gaseous VBr3 / PBE0-D3(BJ) / dipole moment: 0.62 D / HOMO energy, E_HOMO: -7.67 eV / theoretical H-L gap: 3.67 eV / zero-point vibrational energy: 7.1 kJ mol⁻¹ / standard entropy S° at 298 K: 371 J/(mol K) / strongest infrared absorption peak, harmonic wavenumber: 358 cm^-1
gaseous GeBrI, name: bromoiodogermylene / ωB97M-V without VV10//ωB97X-D3(BJ) / dipole moment: 1.84 D
free pair of neutral lithium and sulfur atoms, lowest electronic state found, positive if the S end is positive / scalar-relativistic r²SCAN / dipole at 0.6 Å internuclear separation: 0.41 D / dipole at 0.7 Å internuclear separation: 0.46 D / dipole at 0.8 Å internuclear separation: 0.14 D / dipole at 0.9 Å internuclear separation: -0.87 D / dipole at 1 Å internuclear separation: -2.42 D / dipole at 1.1 Å internuclear separation: -3.01 D
gaseous Ta(CH3)Cl4 / ωB97X-D3(BJ) / dipole moment: 1.41 D